Calculated properties

| Crystal | Symmetry | System | Method | Remark | Result |
|---|---|---|---|---|---|
| Cu$_{4}$SSb$_{4}$Se$_{3}$Te$_{4}$ | Pm, monoclinic | - | MACE-MPA-0+D3(BJ) (machine-learned potential) | - | incompressibility 45 GPa |
| C$_{2}$SiW(11-20) surface | R3m, rhombohedral | t$_{film}$ = 9.3 Å | DFT-PBEsol | - | γ$_{surf}$ 2.19 J m-2 |
| Sc5Co2 | C2/c | (110) surface, 10.8 Å film | DFT-r2SCAN | - | calculated VBM–CBM gap 0.00 eV |
| Al$_{3}$NbTi$_{2}$ | Cmmm, orthorhombic | Zn on the Al site ($\mathrm{Zn_{Al}}$) (next to 4 Al, 2 Nb and 6 Ti), 1 out of 18 | AM05 | doubtful: it includes the strain energy of another functional's geometry | substitution energy E$_{sub}$ 0.37 eV |
| Mg$_{2}$MnSe$_{3}$ | Imm2, orthorhombic | - | PET-OMat-S+D3(BJ) (machine-learned potential) | not the ground state | enthalpy of formation -0.95 eV atom⁻¹ |
| Mg$_{5}$Y(10-10) surface | R32, rhombohedral | t$_{film}$ = 4.8 Å | DFT-HSE06 | - | calculated VBM–CBM gap 0.00 eV |
| BaGeP$_{2}$(110) surface | I-42d, tetragonal | t$_{film}$ = 15.2 Å | r²SCAN+SOC | doubtful: it includes the strain energy of another functional's geometry | γ$_{surf}$ 0.49 J m-2 |
| MgAg6Bi | P-6m2 | - | DFT-PBEsol | - | density of states N(E) averaged over approximately E$_{F}$ ± 0.4 eV 0.315 states/eV per atom |
| GaRhSe$_{3}$ | P2$_{1}$/m, monoclinic | freestanding sheet, 2-layer slab | r²SCAN+D3(BJ) | doubtful: differences from other cells or methods may come from unequal k-meshes, smearings or other settings | cleavage energy 0.35 J m-2 |
| BiMg$_{2}$N(11-20) surface | R-3m, rhombohedral | t$_{film}$ = 6.6 Å | DFT-HSE06 | doubtful: it includes the strain energy of another functional's geometry | γ$_{surf}$ 1.19 J m-2 |
| Cd$_{2}$Hg$_{2}$SSe$_{3}$(11-20) surface | P3m1, trigonal | t$_{film}$ = 10.7 Å | DFT-HSE06 | - | ionization potential (IP) 6.11 eV |
| AuIn$_{3}$Sr$_{2}$(010) surface | Cm, monoclinic | t$_{film}$ = 4.9 Å | DFT-PBEsol | - | work function φ 3.38 eV |